DFT results

formula & symmetry & system & theory & E$_{vac}$ − E$_F$ [eV] \\
\hline
YAgAl & P-62m & (10-10) surface, 12.4 Å film & WC & 2.69 \\
ZrNiAl & #189 & (10$\bar{1}$0)-oriented surface, 5.9 Å thick & GGA-PBEsol & 3.66 \\